Computed values

* RaBaCuScO₃Te in P4/nmm, No. 129, (001) surface: r²SCAN+rVV10 (remark: about 1.0 eV more on a face of like energy) semi-local DFT electron affinity (EA) 0.64 eV, ionization potential (semilocal DFT) 2.04 eV
* wolframite-type ScNbO₄ in P2/c, No. 13, (010) surface: DFT (r2SCAN) semi-local DFT electron affinity (EA) 3.22 eV, ionization potential (semilocal DFT) 7.28 eV
* BaSrBe4N4 in P4/mbm, (001) surface: r²SCAN+rVV10 semi-local DFT electron affinity (EA) -0.60 eV, ionization potential (semilocal DFT) 1.23 eV
* Ba₂Sr₂Cu₂MgScO₅TeSeF in Pmma, No. 51, (001) surface: r²SCAN+rVV10 semi-local DFT electron affinity (EA) -0.17 eV, ionization potential (semilocal DFT) 1.80 eV
* Ba2SrBeO4 in P21/m, (11-1) surface: r²SCAN+rVV10 (remark: about 1.3 eV more on a face of like energy; the crystal distorts in a learned potential) semi-local DFT electron affinity (EA) -0.31 eV, ionization potential (semilocal DFT) 2.59 eV
* NaGeSiN₃ in Cc, No. 9, (010) surface: r²SCAN+rVV10 semi-local DFT electron affinity (EA) 2.05 eV, ionization potential (semilocal DFT) 4.52 eV
* SrSiO₃ in P2₁2₁2₁, No. 19, (001) surface: r²SCAN+rVV10 semi-local DFT electron affinity (EA) 0.62 eV, ionization potential (semilocal DFT) 6.05 eV
* Y2Sc2O4(OH)2Se in P63/mmc, (0001) surface: r²SCAN+rVV10 semi-local DFT electron affinity (EA) -0.42 eV, ionization potential (semilocal DFT) 1.48 eV
* Gd₂MgZrO₆ in Ibca, No. 73, (110) surface: DFT (r2SCAN) (remark: from the mean of two faces 1.3 eV apart) semi-local DFT electron affinity (EA) 1.58 eV, ionization potential (semilocal DFT) 5.54 eV
* Cd₁₀P₂O₄S₉F₄ in P-4, No. 81, (001) surface: r²SCAN+rVV10 (remark: the crystal distorts in a learned potential) semi-local DFT electron affinity (EA) 5.56 eV, ionization potential (semilocal DFT) 7.21 eV
* ordered In₀.₁₂₅Ga₀.₈₇₅As in F-43m, No. 216, (110) surface: r²SCAN+rVV10 semi-local DFT electron affinity (EA) 4.36 eV, ionization potential (semilocal DFT) 5.10 eV